Simulation summary

We ran DFT-LDA on the Pt_Bi defect (site 2 of 2) in beta-BiTaO4 (on 1 of 4 sublattice sites) (remark: doubtful: it includes the strain energy of another functional's geometry) and found that its ΔE_sub is 4.25 eV.
When the Ti_Hf defect (next to 4 C and 2 N) in Hf2NbCN2 [I4mm] (on 1 of 10 sublattice sites) is calculated with DFT (PBEsol), the ΔE_sub is 0.00 eV.
We ran HSE06 hybrid DFT on the Ta_W defect in W2Rh9Ga [P4/mmm] (on 1 of 8 sublattice sites) and found that its ΔE_sub is -1.63 eV.
When the Cd_Ag defect in Co7Ag [P1] (on 1 of 4 sublattice sites) is calculated with MACE-MPA-0 (machine-learned potential), the ΔE_sub is 0.01 eV.
When Ni substituting for Cr in TaNb2CrN2 [P4/nmm] (1 in 8) is calculated with r2SCAN+rVV10, the ΔE_sub is 0.99 eV.
When the Br_S defect (5-fold site) in CsLiMgS2 [C2/m] (on 1 of 12 sublattice sites) is calculated with DFT (PBEsol) (remark: doubtful), the ΔE_sub is 1.59 eV.
When the Ga_Ni defect in Ti2Ni [Fd-3m] (on 1 of 8 sublattice sites) is calculated with MS1 (remark: doubtful: it includes the strain energy of another functional's geometry), the ΔE_sub is -0.06 eV.
When Ga substituting for Zn in Ta4ZnC2P [P-6m2] (1 in 4) is calculated with WC (remark: doubtful: it includes the strain energy of another functional's geometry), the ΔE_sub is -0.73 eV.
We ran r2SCAN meta-GGA on the Zn_Al defect (site 4 of 6) in Ru2NiAgAl6 [C2] (on 1 of 18 sublattice sites) and found that its ΔE_sub is 0.81 eV.
We ran DFT (PBEsol) on the O_Br defect in vacancy-ordered double perovskite Cs2TeBr6 (on 1 of 24 sublattice sites) and found that its ΔE_sub is 0.85 eV.
When the Co_Sc defect in B1 ScSe (on 1 of 16 sublattice sites) is calculated with r2SCAN meta-GGA (remark: doubtful), the ΔE_sub is 1.73 eV.
When the Ir_Zn defect in zinc-blende ZnTe (on 1 of 16 sublattice sites) is calculated with r2SCAN+rVV10, the ΔE_sub is 3.00 eV.
When the Si_P defect (site 1 of 3) in In2Ga2P3Sb [P3m1] (on 1 of 12 sublattice sites) is calculated with DFT (PBEsol) (remark: doubtful), the ΔE_sub is 1.14 eV.
When Hf substituting for Al (site 2 of 2) in CaAl2O4 [P21/m] (1 in 8) is calculated with r2SCAN+D3(BJ)-ATM, the ΔE_sub is 3.12 eV.
We ran HSE06 hybrid DFT on the Ba_La defect in low-temperature orthorhombic La2CuO4 (on 1 of 8 sublattice sites) (remark: doubtful: a missing or small moment may come from starting with too little spin, or none) and found that its ΔE_sub is 2.76 eV.
We ran vdW-DF2 on the Sb_Se defect (next to 3 Mg and 1 Zn) in MgZn5S4Se2 [P3m1] (on 1 of 6 sublattice sites) (remark: doubtful: it includes the strain energy of another functional's geometry) and found that its ΔE_sub is 3.32 eV.
When the P_S defect in HgZnS2 [P-4m2] (on 1 of 16 sublattice sites) is calculated with HSE06 hybrid DFT (remark: doubtful: it includes the strain energy of another functional's geometry), the ΔE_sub is 2.32 eV.
When the Se_S defect in a sheet of NbS2 (on 1 of 24 sublattice sites) is calculated with MACE-MPA-0 (machine-learned potential) (remark: doubtful: the cells may differ in a second way, such as a distortion that only some of them made, so their differences needn't come from the stated change), the ΔE_sub is 0.26 eV.
When the Ta_V defect (9-fold site) in SrV3O7 [Pmmn] (on 1 of 12 sublattice sites) is calculated with DFT (PBEsol), the ΔE_sub is 0.08 eV.
We ran r2SCAN meta-GGA on the Tl_In defect in In6Ga2PtO8 [Fm-3m] (on 1 of 12 sublattice sites) and found that its ΔE_sub is 1.48 eV.
When Cu substituting for Zn in Ba3Au2Zn2P4 [P-3m1] (1 in 8) is calculated with HSE06 hybrid DFT, the ΔE_sub is 0.47 eV.
We ran SevenNet-l3i5+D3(BJ) (machine-learned potential) on the Si_C defect in Y2CS [R-3m] (on 1 of 7 sublattice sites) and found that its ΔE_sub is 0.57 eV.
We ran HSE06 hybrid DFT on the Cd_Zn defect (site 2 of 3) in Sr2AuZn4Sn3 [C222] (on 1 of 12 sublattice sites) and found that its ΔE_sub is 0.08 eV.
When the Ag_Au defect in Y7Au2Te2 [Imm2] (on 1 of 6 sublattice sites) is calculated with HSE06 hybrid DFT, the ΔE_sub is 1.44 eV.